We ran PBEsol on Ca2PdSe (R-3m) (remark: doubtful) and found that its hole mass (harmonic mean over directions) is 0.112 m_e.
When Rb3InH6 (Fm-3m) is calculated with LDA (VWN), the hole mass (harmonic mean over directions) is 1.949 m_e.
When NaCdPSe4 (I-4) is calculated with r2SCAN, the hole mass (harmonic mean over directions) is 1.354 m_e.
When Ga3Al2P3As2 (Imm2) is calculated with PBEsol, the hole mass (harmonic mean over directions) is 0.224 m_e, the shear modulus (Hill average) is 46.30 GPa, the Young's modulus (Hill average) is 116.3 GPa, the Poisson's ratio (Hill average) is 0.256 and the Vickers hardness (empirical estimate) is 6.991 GPa.